Simulation summary

Crystal; Case; Theory; Remark; E_opt(+2 → +1) above EV of 4H-SiC [eV]; E_relax after vertical transition (+2 → +1) [eV]; Mass-weighted structural difference between the equilibrium geometries in charge states +2 and +1 [amu^½ Å]
interstitial C near the interface of SiO2 on 4H-SiC(1-100); 1.0 Å into the amorphous SiO2 from interface 2, bonded to 1 C + 1 O at charge +2, bonded to 1 C + 1 O + 1 Si at charge -2; HSE06; "one site in one model; a metastable level; this method missed its lab check"; 1.97; 1.58; 2.1